{"compound": "Ti2VS2Se4", "space_group": "No. 156", "method": "mBEEF", "average DOS within approximately ±0.2 eV of the Fermi level [states/eV per atom]": 0.122, "spin polarisation near the Fermi level [%]": 59.40, "largest local spin magnetic moment μ_spin [μB]": 1.353}